Computed values

SiO<sub>2</sub>(101) (α-cristobalite, 4.9 single silanols/nm²), loss peak (mostly the O-H stretch of hydrogen-bonded OH bonded to Si; the lower in wavenumber of 2 such) in the infrared difference spectrum (after less before, reacting groups only, field normal to the surface, 20 cm-1 line width) of the step Hf-O-H* + SiH(NMe2)3 → Hf-O-SiH(NMe2)2* + HNMe2 (earlier: HfCl4 binds at O-H and loses Cl as HCl, then H2O replaces the grafted group's Cl with OH, releasing HCl (three times)), simulation cell of 1.6 nm² / r2SCAN+rVV10 (remark: such values missed their lab check in r2SCAN+rVV10; the product may have lower forms) / harmonic wavenumber: 3331 cm-1
α-Al<sub>2</sub>O<sub>3</sub>(0001) surface without adsorbates, band of the antisymmetric deformation of CH3 bonded to Si (mixed with the umbrella of CH3 bonded to N; antisymmetric deformation of CH3 bonded to N; 5 modes per cell) at the reacting site after the step SiMe2(NMe2)2 → SiMe2(NMe2)* + NMe2*, simulation cell of 1.4 nm² / r2SCAN+rVV10 (remark: such values missed their lab check in r2SCAN+rVV10; other bonds also changed, which the equation doesn't show; the product may have lower forms) / harmonic wavenumber (intensity-weighted mean): 1449 cm-1 / harmonic wavenumber with D in place of H: 1057 cm-1
pristine GaN(10-10), band of the rock of CH3 bonded to N (the highest in wavenumber of 3 such; one mode per cell) at the reacting site after the step SiMe3(NMe2) → SiMe3* + NMe2*, simulation cell of 1.0 nm² / rev-vdW-DF2 (remark: the product may have lower forms) / harmonic wavenumber: 1221 cm-1
(NH<sub>2</sub> + H)/Si(100)-(2×1) with one pair on every dimer and all pairs oriented alike along the row, band of the umbrella of CH3 bonded to C (mixed with the wag of CH2 bonded to C and N; 3 modes per cell) at the reacting site after the step N-H* + Hf(NEtMe)4 → N-Hf(NEtMe)3* + HNEtMe, simulation cell of 1.2 nm² / rev-vdW-DF2 (remark: the product may have lower forms) / harmonic wavenumber (intensity-weighted mean): 1342 cm-1
anatase (001) surface of TiO<sub>2</sub>, hydroxylated with 4.7 terminal OH per nm², band of the O-H stretch of weakly hydrogen-bonded OH bonded to Ti (2 modes per cell), simulation cell of 1.3 nm² / rev-vdW-DF2 (remark: such values missed their lab check in r2SCAN+rVV10; the real surface's full reconstruction is left out) / harmonic wavenumber (intensity-weighted mean): 3422 cm-1
clean Ir(111), band of the antisymmetric Si-F stretch of F bonded to Si (the lower in wavenumber of 2 such; one mode per cell) at the reacting site before the step F* + SiF3* → SiF4 (earlier: SiF4 dissociates at its bond to F), simulation cell of 1.0 nm² / rev-vdW-DF2 (remark: such values missed their lab check in r2SCAN+rVV10) / harmonic wavenumber: 854 cm-1
(0001)-oriented β-Si<sub>3</sub>N<sub>4</sub> with 6.0 NH<sub>2</sub> and 6.0 NH surface species per nm², band of the Si-N stretch of NH2 bonded to Si (2 modes per cell) at the reacting site before the step N-H* + SiH3(NiPr2) → N-SiH3* + HNiPr2, simulation cell of 1.5 nm² / r2SCAN+rVV10 (remark: such values missed their lab check in r2SCAN+rVV10) / harmonic wavenumber (intensity-weighted mean): 837 cm-1 / harmonic wavenumber with D in place of H: 796 cm-1
cubic Y2O3 in Ia-3, Si on Y's site next to interstitial H, charge 0, C3 symmetry, local vibrational mode: the 3rd highest of 4, 2-fold degenerate / HSE06 at r2SCAN's lattice (remark: its lab check passed, but had no case like this; the structure may be metastable in r2SCAN) / harmonic wavenumber: 803 cm-1
hydroxylated monoclinic HfO<sub>2</sub>(-111) with terminal and bridging OH densities of 2.3 and 2.3 nm⁻² respectively, band of the Al-O stretch of O bonded to Al and two Hf (mixed with the skeletal bend at Hf bonded to C and six O; one mode per cell) at the reacting site after the step O-H* + AlMe3 → O-AlMe2* + CH4, simulation cell of 1.3 nm² / rev-vdW-DF2 (remark: such values missed their lab check in r2SCAN+rVV10; the product may have lower forms) / harmonic wavenumber: 765 cm-1
molybdenite (moly disulfide) in P6<sub>3</sub>/mmc, hexagonal, interstitial hydrogen complexed with a tantalum-on-molybdenum substitution (H<sub>i</sub>–Ta<sub>Mo</sub>), 2H polytype, at the measured lattice, charge 0, C2v symmetry, local vibrational mode: the 3rd highest of 4 / HSE06 / harmonic wavenumber: 704 cm-1
Si2N2O in Cmc21, B on Si's site next to N on O's site, charge +2, C1 symmetry, local vibrational mode: the highest of 2, shared by the defect's B and N / r²SCAN (remark: its lab check passed, but had no case like this; the ground state's spin is unsure) / harmonic wavenumber: 1461 cm-1 / harmonic wavenumber (¹⁵N in place of ¹⁴N at the defect's N): 1456 cm-1 / harmonic wavenumber (¹⁰B in place of ¹¹B at the defect's B): 1501 cm-1 / harmonic wavenumber (¹⁵N in place of ¹⁴N at an N 1.38 Å from the defect's B): 1450 cm-1
clean Mo(110), band of the bend of CH bonded to two C and Mo (the lower in wavenumber of 2 such; one mode per cell) at the reacting site before the step C5H5* → C5H4* + H* (earlier: Cp is adsorbed alone), simulation cell of 1.1 nm² / rev-vdW-DF2 (remark: such values missed their lab check in r2SCAN+rVV10) / harmonic wavenumber: 663 cm-1
zinc-blende indium monophosphide, oxygen-on-phosphorus substitution complexed with a beryllium-on-indium substitution (O<sub>P</sub>–Be<sub>In</sub>), charge +2, Cs symmetry, local vibrational mode: the 2nd highest of 8 found about its light atoms / HSE06 at r2SCAN's lattice / harmonic wavenumber (64-site cell, one k-point): 808 cm-1
Si<sub>0.5</sub>Ge<sub>0.5</sub>(001)-(2×1) with all other surface sites capped by H, band of the antisymmetric deformation of GeH3 bonded to Si (4 modes per cell) at the reacting site after the step Ge2H6(g) → GeH3* + GeH3* (at the two atoms of one dimer (bare Si and bare Si)), simulation cell of 2.5 nm² / rev-vdW-DF2 (remark: the product may have lower forms) / harmonic wavenumber (intensity-weighted mean): 847 cm-1
4H-SiC(0001):OH (1 OH per top Si), band of the antisymmetric Mo-O stretch of O bonded to Mo (mixed with the Si-O stretch of O bonded to Mo and Si; one mode per cell) at the reacting site after the step O-H* + MoO2Cl2 → O-MoO2Cl* + HCl, simulation cell of 1.0 nm² / rev-vdW-DF2 (remark: an idealized termination; the product may have lower forms) / harmonic wavenumber: 953 cm-1
clean Ru(0001), band of the torsion of CH3 bonded to three Ru (one mode per cell) at the reacting site after the step GaMe3 → GaMe2* + Me*, simulation cell of 1.0 nm² / rev-vdW-DF2 (remark: such values missed their lab check in r2SCAN+rVV10; the product may have lower forms) / harmonic wavenumber: 460 cm-1
one-third dissociated H<sub>2</sub>S monolayer on zinc-blende ZnS(110) (one molecule per surface Zn, fragments SH and H), band of the S-H stretch of hydrogen-bonded SH2 bonded to Zn (the lower in wavenumber of 2 such; one mode per cell) at the reacting site after the step S-H* + MoO2Cl2 → S-MoO2Cl* + HCl, simulation cell of 1.2 nm² / r2SCAN+rVV10 (remark: the product may have lower forms) / harmonic wavenumber: 2264 cm-1 / harmonic wavenumber with D in place of H: 1629 cm-1
OH-terminated amorphous InGaZnO<sub>4</sub> (6.9 OH nm⁻²), loss peak (mostly the antisymmetric C-H stretch of CH3 bonded to Ga) in the infrared difference spectrum (after less before, reacting groups only, field normal to the surface, 20 cm-1 line width) of the step O-GaMe2* + H2O → O-GaMe(OH)* + CH4 (earlier: GaMe3 binds at O-H and loses Me as CH4), simulation cell of 1.2 nm² / r2SCAN+rVV10 (remark: such values missed their lab check in r2SCAN+rVV10; one small patch, and a learned potential made the glass; the product may have lower forms) / harmonic wavenumber: 3099 cm-1
fully H-covered Ge(111) surface (one terminal H per first-layer Ge), band of the umbrella of CH3 bonded to Si (3 modes per cell) at the reacting site after the step Ge-H* + SiMe3(NMe2) → Ge-SiMe3* + HNMe2, simulation cell of 1.2 nm² / rev-vdW-DF2 (remark: the product may have lower forms) / harmonic wavenumber (intensity-weighted mean): 1238 cm-1
rutile tin(IV) oxide in P4<sub>2</sub>/mnm, tetragonal, nitrogen-on-oxygen substitution (N<sub>O</sub>), charge -1, C2v symmetry, local vibrational mode: the only one, mainly a stretch of Sn-N / HSE06 at r2SCAN's lattice (remark: its lab check passed, but had no case like this) / harmonic wavenumber: 883 cm-1
c-diindium trioxide, native oxygen interstitial complexed with a titanium-on-indium substitution (O<sub>i</sub>–Ti<sub>In</sub>), charge -1, C1 symmetry, local vibrational mode: the 3rd highest of 4 / PBEsol at r2SCAN's lattice (remark: its lab check passed, but had no case like this) / harmonic wavenumber: 662 cm-1